Formula & Space group & Case & Theory & Result \\
\hline
trigonal HfSeS & P3m1, trigonal & - & DFT (r2SCAN) & theoretical density 6.40 g cm⁻³; energy above the convex hull of competing phases 2 meV per atom; atomisation energy per atom 5.63 eV/atom \\
monoclinic CsAg$_2$F$_7$ & C2/c, monoclinic & - & DFT (r2SCAN) & energy above the convex hull of competing phases -5 meV per atom; atomisation energy per atom 2.89 eV/atom \\
SrMgGe & Pnma & - & DFT (PBE) & theoretical density 3.90 g cm⁻³; energy above the convex hull of competing phases 7 meV per atom; atomisation energy per atom 2.82 eV/atom; D(E$_F$) 0.02 per eV per atom \\
rhombohedral W$_2$O$_3$ & R$\bar{3}$c, rhombohedral & NM calculation & DFT (PBE) & theoretical density 12.78 g cm⁻³; atomisation energy per atom 6.72 eV/atom; D(E$_F$) 0.10 per eV per atom \\